Computed values

- rhombohedral Pd$_2$CuSn$_4$ (R$\bar{3}$m, #166), ε$_{biax}$ = +0.8% in the (10$\bar{1}$0) plane: PBEsol (remark: without LO-TO splitting) maximum zone-center phonon frequency (no LO-TO splitting) 215 cm^-1